{"formula": "dissociation of gaseous Mg(SiH3)2 into Mg(SiH3) and SiH3", "xc": "ωB97M-V//ωB97X-D3(BJ)", "remark": "not checked against measurements", "bond dissociation energy at 0 K [eV]": 2.56}
{"formula": "gas-phase dissociation ScCl2(NHMe) → ScCl(NHMe) + Cl", "xc": "ωB97M-V//ωB97X-D3(BJ)", "remark": "not checked against measurements", "bond dissociation energy at 0 K [eV]": 5.38}